| Compound | System | Theory | Remark | Vacancy formation energy (relative to N2 at 0 K, uncorrected) [eV] |
|---|---|---|---|---|
| wurtzite AlN(0001) thin-film capacitor with its top and bottom W(110) electrodes shorted together | 8 cation planes thick, bcc W strained to fit the film, abrupt single-domain model, polarized from bottom to top, with one N vacancy in the layer of cation plane 5 from the bottom, one per 42 Å², neutral cell | RPBE on r2SCAN+rVV10 geometries | not checked against measurements | 4.80 |